DFT results

Crystal & Symmetry & Case & Theory & Result \\
\hline
O4 Si1 Zr1 & I4_1/amd & H–F complex (H_i–F_O), C1-symmetric defect with net charge -1 & HSE06 at r2SCAN's lattice & length of the defect's H-Si bond 1.462 Å; length of the defect's F-Si bond 1.977 Å \\
beta-Si3N4 & - & H–vacancy complex (H_i–V_N), Cs-symmetric defect, net charge -2 & r²SCAN & length of the defect's H-Si bond 1.538 Å; total spin moment m_spin 0 μ_B \\
wurtzite GaN & P63mc & Si on Ga's site next to interstitial H, charge 0, Cs symmetry & RPBE at r2SCAN's lattice & length of the defect's H-Si bond 1.597 Å \\
diamond cubic Si & Fd-3m & vacancy of Si next to interstitial H, charge +1, C3v symmetry & PBEsol at r2SCAN's lattice & H–Si bond length at the defect (64-site supercell, single k-point) 1.514 Å \\
4H-SiC & - & H–Si complex (H_i–Si_C), polytype 4H, total charge Q = -1, local symmetry Cs & PBEsol at r2SCAN's lattice & shortest H–Si bond length at the defect 1.584 Å \\
Si2N2O & Cmc21 & O on N's site next to interstitial H, charge 0, C1 symmetry & r²SCAN & length of the defect's H-Si bond 1.460 Å; mean separation of the defect's oxygen atom from 2 neighbouring silicon atoms 1.635 Å; total spin moment m_spin 0 μ_B \\
α-quartz SiO2 & P3_221 & H–S complex (H_i–S_O), C1-symmetric defect with net charge -1 & RPBE at r2SCAN's lattice & length of the defect's H-Si bond 1.487 Å \\
alpha-Al2O3 & R-3c & Si on Al's site next to interstitial H, charge -1, C3 symmetry & r²SCAN & length of the defect's H-Si bond 1.403 Å; total spin moment m_spin 1 μ_B \\